{"compound": "bare (110)-oriented GaAs substrate", "system": "etch step (*As)2(*AsH)GaCl → the surface without it + GaCl(g) (GaCl leaving; once the site has reacted with 1 HCl), 1.35 nm² surface cell", "method": "HSE06-D3(BJ)//r²SCAN+rVV10", "remark": "its k-points omit Γ, so the gap may be too wide", "calculated pre-reaction bandgap of the thin slab with surface states [eV]": 2.05, "energy of the highest occupied state of the initial slab, referenced to vacuum [eV]": -5.94, "vacuum-referenced lowest unoccupied eigenvalue of the slab prior to the step [eV]": -3.89, "calculated E_LUMO − E_HOMO of the reacted thin slab (surface states counted, any gas product removed) [eV]": 1.75, "highest occupied eigenvalue of the reacted slab, referenced to the vacuum level, with no gas-phase products present [eV]": -5.64, "E_LUMO − E_vac of the slab (after the step, any gaseous product desorbed) [eV]": -3.89}
{"compound": "Cl/NH-terminated β-Si3N4(0001) (6.0 Cl/nm², 6.0 NH/nm²)", "system": "etch step (*N)2(*NH)SiCl + HF(g) + HF(g) → (*N)(*NH)SiClF + *NH + HF(g) (HF breaking the Si-N back bond (to *N), with a second HF as the proton's relay), 1.50 nm² surface cell", "method": "r²SCAN+rVV10", "remark": "one edge is a state of the slab's back; the saddle covers only a later part of the step", "calculated electronic gap of the thin slab model at the TS geometry, counting surface states [eV]": 4.47}
{"compound": "AlN(000-1) covered with H", "system": "neutral As atom on N's site, θ(H) = 3/4 of atop sites, 1.00 nm² surface cell", "method": "r²SCAN+rVV10", "remark": "includes a rearrangement of the surface; its k-points omit Γ, so the gap may be too wide", "calculated gap of the thin slab with its surface states (with As in the top atomic layer (a covered site)) [eV]": 3.54, "calculated gap of the thin slab with its surface states (with As in the top atomic layer (a threefold site)) [eV]": 3.74}
{"compound": "Ge(100)-2×1 with the dangling bond of every dimer atom saturated by one H", "system": "etch step (*Ge)2(*GeH)Ge(CH3) + HF(g) → (*Ge)2GeF(CH3) + *GeH2 (HF breaking the Ge-Ge dimer bond), 1.28 nm² surface cell", "method": "r²SCAN+rVV10", "remark": "its k-points omit Γ, so the gap may be too wide", "calculated pre-reaction bandgap of the thin slab with surface states [eV]": 1.39, "calculated electronic gap of the thin slab model at the TS geometry, counting surface states [eV]": 1.19, "calculated electronic gap of the thin slab model with surface-bound products, counting surface states [eV]": 1.49}
{"compound": "hydroxylated α-cristobalite SiO2(101) (single silanols, 4.9 OH/nm²)", "system": "reaction Zr-O-H* + InMe3 → Zr-O-InMe2* + CH4 (next cycle's ligand exchange; following O-H* + ZrCl4 → O-ZrCl3* + HCl and then O-ZrCl3* + H2O → O-ZrCl2(OH)* + HCl and then O-ZrCl2(OH)* + H2O → O-ZrCl(OH)2* + HCl and then O-ZrCl(OH)2* + H2O → O-Zr(OH)3* + HCl; the grafted Zr is bonded to one O and one OH of the surface), 1.63 nm² supercell", "method": "HSE06-D3(BJ)//r²SCAN+rVV10", "calculated pre-reaction bandgap of the thin slab with surface states included [eV]": 7.47, "energy of the slab's highest occupied state with respect to vacuum prior to reaction [eV]": -8.60, "lowest unoccupied eigenvalue of the slab prior to the step (E_vac = 0) [eV]": -1.13, "calculated E_gap (thin slab, incl. surface states, TS) [eV]": 5.25}
{"compound": "otherwise H-passivated Si(110) surface", "system": "reaction Ge2H5* + H* → GeH2* + GeH4(g) (elimination from an adsorbed fragment; the group's GeH3 leaves with the other site's H, and its Ge atom bonds to that site) at two bonded surface atoms (Si-Ge2H5 and Si-H), 1.25 nm² supercell", "method": "HSE06-D3(BJ)//r²SCAN+rVV10", "remark": "its k-points omit Γ, so the gap may be too wide", "calculated pre-reaction bandgap of the thin slab with surface states included [eV]": 2.49, "energy of the slab's highest occupied state with respect to vacuum prior to reaction [eV]": -5.57, "lowest unoccupied eigenvalue of the slab prior to the step (E_vac = 0) [eV]": -3.07, "calculated thin-slab band gap with surface states for the product surface after any gaseous product has desorbed [eV]": 2.35, "position of the slab's highest filled level on the vacuum scale following the reaction and release of any volatile product [eV]": -5.33, "vacuum-referenced LUMO level of the slab after the step and desorption of any gaseous product [eV]": -2.97}
{"compound": "otherwise clean Si(001)-2×1 with a top layer of Ge", "system": "reaction CH2* → CH* + H* (decomposition of an adsorbed fragment; the group's H moves to a surface Ge atom that is two bonds from its site) bridging the two atoms of one dimer (Ge and Ge), 2.36 nm² supercell", "method": "HSE06-D3(BJ)//r²SCAN+rVV10", "remark": "its k-points omit Γ, so the gap may be too wide", "calculated pre-reaction bandgap of the thin slab with surface states included [eV]": 1.03, "energy of the slab's highest occupied state with respect to vacuum prior to reaction [eV]": -5.13, "lowest unoccupied eigenvalue of the slab prior to the step (E_vac = 0) [eV]": -4.10, "calculated E_gap (thin slab, incl. surface states, TS) [eV]": 0.89, "calculated E_gap (thin slab, incl. surface states, products adsorbed) [eV]": 1.07}
{"compound": "GaN(10-10) surface passivated with one fluorine atom on every top-layer gallium and one hydrogen atom on every top-layer nitrogen", "system": "etch step *GaF + *NH + HF(g) + HF(g) → *GaF-F + *NH-H + HF(g) (HF splitting its H-F bond over GaF and NH, with a second HF as the proton's relay), 0.99 nm² surface cell", "method": "HSE06-D3(BJ)//r²SCAN+rVV10", "remark": "the saddle covers only a later part of the step", "calculated electronic gap of the thin slab model at the TS geometry, counting surface states [eV]": 3.84}
{"compound": "NH2/OH/NH-terminated a-Si2N2O (1.7, 3.4 and 3.4 groups/nm², respectively)", "system": "etch step (*N)(*O)2Si(NH2) + HF(g) + HF(g) → (*N)(*O)SiF(NH2) + *OH + HF(g) (HF breaking the Si-O back bond, with a second HF as the proton's relay), cleavage of the 1.63 Å bond of the Si initially coordinated by O at 1.63 and 1.64 Å and N at 1.71 and 1.72 Å, cell area 1.18 nm²", "method": "HSE06-D3(BJ)//r²SCAN+rVV10", "remark": "one patch of a glass that a learned potential made; one site of one small amorphous model; the surface is metastable, as it has a lower form", "calculated pre-reaction bandgap of the thin slab with surface states [eV]": 5.19, "energy of the highest occupied state of the initial slab, referenced to vacuum [eV]": -6.25, "vacuum-referenced lowest unoccupied eigenvalue of the slab prior to the step [eV]": -1.06}
{"compound": "pristine α-Al2O3(1-102)", "system": "etch step CHF3(g) → CHF2 (on 1 Al and 1 O) + F (on 1 Al) (CHF3 breaking its C-F bond), 1.22 nm² surface cell", "method": "HSE06-D3(BJ)//r²SCAN+rVV10", "calculated pre-reaction bandgap of the thin slab with surface states [eV]": 5.74, "energy of the highest occupied state of the initial slab, referenced to vacuum [eV]": -7.38, "vacuum-referenced lowest unoccupied eigenvalue of the slab prior to the step [eV]": -1.64, "calculated electronic gap of the thin slab model at the TS geometry, counting surface states [eV]": 3.98, "calculated electronic gap of the thin slab model with surface-bound products, counting surface states [eV]": 5.69}
{"compound": "hydroxylated monoclinic HfO2 (001) with a bridging OH density of 7.6 nm⁻²", "system": "reaction O-H* + O-BCl2* → (O)2BCl* + HCl (later ligand exchange; following O-H* + BCl3 → O-BCl2* + HCl; the grafted B is bonded to two O of the surface), 1.06 nm² supercell", "method": "HSE06-D3(BJ)//r²SCAN+rVV10", "remark": "the saddle covers only part of the step", "calculated E_gap (thin slab, incl. surface states, TS) [eV]": 5.32}
{"compound": "clean anatase TiO2(101)", "system": "reaction ZrCl4 → ZrCl3* + Cl* (dissociative adsorption), 1.16 nm² supercell", "method": "HSE06-D3(BJ)//r²SCAN+rVV10", "calculated pre-reaction bandgap of the thin slab with surface states included [eV]": 4.04, "energy of the slab's highest occupied state with respect to vacuum prior to reaction [eV]": -8.58, "lowest unoccupied eigenvalue of the slab prior to the step (E_vac = 0) [eV]": -4.54, "calculated E_gap (thin slab, incl. surface states, TS) [eV]": 3.58, "calculated E_gap (thin slab, incl. surface states, products adsorbed) [eV]": 3.52}